First-principles data

- PtN2S2 (No. 12), holes in the valence band: HSE06+SOC (PF/τ)_max (300 K) 29 ×10¹⁰ W/(m K² s), (PF/τ)_max (600 K) 51 ×10¹⁰ W/(m K² s), (PF/τ)_max (900 K) 71 ×10¹⁰ W/(m K² s)
- HfMn6Ge6 (P6/mmm): r2SCAN highest lattice vibrational frequency 359 cm-1, centroid of the phonon DOS 198 cm-1, Debye characteristic temperature from the first moment of the phonon spectrum 379 K, widest phononic band gap 0 cm-1, zero-point energy (ZPE) 36.8 meV/atom, specific heat at constant volume at 298 K 0.316 J/(g K)
- Al3O3N (No. 166), at 300 kelvin: r2SCAN lattice thermal conductivity along the a axis 40 W m-1 K-1, lattice thermal conductivity along the b axis 40 W m-1 K-1, κL along c 46 W m-1 K-1
- ZrMgN2 (No. 62): r²SCAN+SOC undoped electrical conductivity over relaxation time along the a axis at 900 K 5.6e-05 ×10¹⁸ per Ω m s, intrinsic b-axis conductivity normalised by the relaxation time τ at 900 K 0.00022 ×10¹⁸ per Ω m s, undoped electrical conductivity over relaxation time along the c axis at 900 K 4e-05 ×10¹⁸ per Ω m s